[PBEsol] trigonal NbSiC₂ (P3m1, No. 156), C_Si⁰ center, supercell size: 36 atoms: density of states within about 0.4 eV of the Fermi level = 0.424 states/eV per atom
[PBE] tetragonal BiYNa (I4/mmm, No. 139): density of states within about 0.4 eV of the Fermi level = 0.473 states/eV per atom
[PBEsol] YCBr, two-dimensional (2D) nanosheet: density of states within about 0.4 eV of the Fermi level = 0.244 states/eV per atom
[LDA] rhombohedral Ga₂PdPtLi₄ (R3m, No. 160), V_Ga⁰ center (8-fold site), supercell size: 32 atoms: density of states within about 0.4 eV of the Fermi level = 0.354 states/eV per atom
[LDA] hexagonal ZrHfN₂ (P6̄m2, No. 187), vanadium atom occupying a Zr lattice site, on 1 of 9 sublattice sites: density of states within about 0.4 eV of the Fermi level = 0.293 states/eV per atom
[r²SCAN] monoclinic NbTaSi₄ (P2, No. 3), Al_Si center (site 1 of 8), x_Al = 4.17%: density of states within about 0.4 eV of the Fermi level = 0.289 states/eV per atom
[PBEsol] orthorhombic PtPdSrAs₂ (Cmme, No. 67): density of states within about 0.4 eV of the Fermi level = 0.483 states/eV per atom
[r²SCAN] TaMo2SnS8 (P-6m2): density of states within about 0.4 eV of the Fermi level = 0.194 states/eV per atom
[SCAN] monoclinic NbTaHf₂C₄ (P2/m, No. 10), Hf_Nb⁰ center, supercell size: 32 atoms: density of states within about 0.4 eV of the Fermi level = 0.256 states/eV per atom
[PBEsol] tetragonal Bi₂Se (I4₁/amd, No. 141), Te_Se center, on 1 of 8 sublattice sites: density of states within about 0.4 eV of the Fermi level = 0.340 states/eV per atom
[LDA] hexagonal Ba₃LiN (P6₃/mmc, No. 194): density of states within about 0.4 eV of the Fermi level = 0.842 states/eV per atom
[revPBE] orthorhombic TiZrSi₄ (Amm2, No. 38), V_Si⁰ center (site 2 of 4), supercell size: 30 atoms: density of states within about 0.4 eV of the Fermi level = 0.295 states/eV per atom